| Formula | Symmetry | Case | Method | Remark | Result |
|---|---|---|---|---|---|
| O5Sn2Zn(001) | Cmcm | 5.1 Å film | PBE | doubtful: the gap is so narrow that the bands may be crossed or inverted | theoretical energy gap 0.05 eV |
| AsEr(110) | Fm-3m | 4.0 Å film | PBEsol | not the ground state | maximum local spin moment 2.626 Bohr magnetons |